PBE0-D3(BJ)/SMD//B3LYP-D4 gives the cleavage of the Al–P bond by aqueous OH⁻ in the AlCl2(H2O)-PH2 cluster model of AlP (3 further explicit waters, etchant at 1 mol/L, hydrolysis) (remark: this method missed its lab check; the change with temperature is unreliable; a lower path may exist; the metal has fewer neighbors than in many solids, so may react far more easily than its film; the metal may hold too few waters; ωB97M-V's barriers on metals are below measured ones) a lg(k/s⁻¹) per bond from Eyring theory at 80 °C and c(etchant) = 1 mol/L of 5.1.